compound	space group	system	functional	remark	result
Zr4Co3Rh3Ni6	Fmmm	-	PBEsol	-	density of states N(E) averaged over approximately EF ± 0.4 eV 0.895 states/eV per atom; spin polarization near the Fermi level -33.68 %; largest atomic spin magnetic moment 0.974 Bohr magnetons; E_mix (ref. Zr2Rh3Ni3 and Zr2Co3Ni3, both Pmmm) 11.13 meV atom⁻¹
antimony phosphide	P-1, no. 2	neutral antisite phosphorus on the antimony sublattice, 36-atom cell	HSE06+D3(BJ)	doubtful: the cells may differ in a second way, such as a distortion that only some of them made, so their differences needn't come from the stated change	density of states N(E) averaged over approximately EF ± 0.4 eV 0.094 states/eV per atom
MgIrGe	P-62m	Ga substituting for Ge (next to 3 Ir and 6 Mg), 1 in 9	HSE06	-	density of states N(E) averaged over approximately EF ± 0.4 eV 0.236 states/eV per atom
NbW4	I4/m, no. 87	-	r2SCAN+SOC	-	density of states N(E) averaged over approximately EF ± 0.4 eV 0.377 states/eV per atom
Ta4Cr3	Cmmm	V substituting for Ta (15-fold site), 1 in 16	r2SCAN+SOC	-	density of states N(E) averaged over approximately EF ± 0.4 eV 0.805 states/eV per atom
IrRh6Pd	P4/mmm, no. 123	-	r²SCAN	-	density of states N(E) averaged over approximately EF ± 0.4 eV 1.261 states/eV per atom
LaCo	R-3m, no. 166	gold substituting for cobalt, 1 in 14	HSE06	-	density of states N(E) averaged over approximately EF ± 0.4 eV 0.740 states/eV per atom
TaIrCo6	P4/mmm	-	r²SCAN	-	density of states N(E) averaged over approximately EF ± 0.4 eV 0.858 states/eV per atom; spin polarization near the Fermi level -53.01 %; largest atomic spin magnetic moment 1.854 Bohr magnetons